| compound | space group | system | method | result |
|---|---|---|---|---|
| monoclinic C6Br4O6Ru2 | C2/m, no. 12 | at 2 GPa | rVV10 | volume 17.5 Å³/atom |
| NaAgGaAlO4 | I-4 | I-4 order with 33% unlike pairs | r2SCAN meta-GGA | volume 12.8 Å³/atom |
| tetragonal ScYGe | I4/mmm, no. 139 | - | PET-OMat-S (machine-learned potential) | bulk modulus 67 GPa |
| monoclinic Ti2Ga2O7 | C2/m, no. 12 | - | SevenNet-l3i5 (machine-learned potential) | energy of formation -2.42 eV/atom |